| Crystal | Space group | Functional | Remark | ΔHf [eV atom⁻¹] |
|---|---|---|---|---|
| CaLaSe2 | P4/mmm | HSE06 | - | -2.16 |
| LiLaSn₂ | Cmcm | r²SCAN+SOC | doubtful: it includes the strain energy of another functional's geometry | -0.72 |